Calculated properties

crystal & system & method & remark & shortest bond length Al-O [Å] & longest bond length Al-O [Å] & bond length Al-C (to the adsorbate) [Å] \\
\hline
clean (0001) face of Al$_2$O$_3$ in the alpha phase & surface Al atom (bonded to 3 O, and to C of the adsorbate; 0.3 Å above the adsorbate-free surface's top heavy atom) beside the adsorbed product of the step CCTBA → CO* + C11H10Co2O5* (CCTBA dissociates at its Co-C bond), coverage 0.73 per nm² & r²SCAN+rVV10 & the product may have lower forms & 1.70 & 1.71 & 2.13 \\